Calculated properties

According to DFT (PBEsol), rhombohedral Mg5SeTe4 (space group R3m) has a density of 3.705 g/cm³, an average distance from each atom to its closest neighbor of 2.718 Å, an a of 4.480 Å, a lattice parameter c of 54.98 Å and an average distance from the Mg site to its 4 nearest neighbors of 2.747 Å.
At the DFT (PBEsol) level, tetragonal PdCoBaAs2 (space group I-4m2) (remark: not the ground state) shows a N(E) within ~0.2 eV of E_F of 0.810 states/eV per atom and a spin polarization near the Fermi level of -7.50 %.
According to DFT (PBEsol), rhombohedral GeSi3 (space group R3m) ((0001)-plane biaxial strain: +1%) has a lowest zone-centre optic mode frequency (negative when imaginary) of 88.85 cm^-1.
According to DFT (PBE), rhombohedral Al2PAs (space group R3m) has a theoretical E_g^dir of 2.094 eV.